Calculated properties

Calculations on neutral V_{Ti} in orthorhombic TiHfSi2 (Pmn21) (calculated in a cell of 32 atoms) with r2SCAN yield a N(E) within ~0.4 eV of EF of 0.381 states/eV per atom.
Calculations on a neutral Cu vacancy in RuCuAl4 (R-3m) (24-atom cell) with PBEsol yield a N(E) within ~0.4 eV of EF of 0.389 states/eV per atom.
With RPBE, we obtain for In_{Ag} in hexagonal AgMo2KC2 (P-6m2) (site fraction 1/4) (remark: doubtful) a N(E) within ~0.4 eV of EF of 0.637 states/eV per atom.
With PBEsol, we obtain for orthorhombic Ti2SiGe (Pmmm) a N(E) within ~0.4 eV of EF of 0.637 states/eV per atom.